Q: What does r2SCAN+rVV10 give for a freestanding (111)-oriented cubic fluorite CeO₂ (Fm-3m) film 6 cation layers thick (1×2 cell, bare, doped with 1 Hf for Ce per 102 Å² cell, dopants in the middle layers) (remark: not checked against measurements)?
A: The site-averaged hafnium effective coordination number is 8.0, the average nearest-neighbor bond length of Hf is 2.241 Å, the average Bader charge on the hafnium atoms is 2.71 e and the average change in bond vectors far from the dopants is 0.01 Å.